DFT results

When the Ru-H pair (Ru on Mo's site and interstitial H) in Mo (space group Im-3m) (108-site supercell, 1.75 Å apart, sharing 2 host neighbours, H beside 3 Mo) is calculated with r²SCAN (remark: not checked against measurements), the Eb (positive if bound) is 0.107 eV.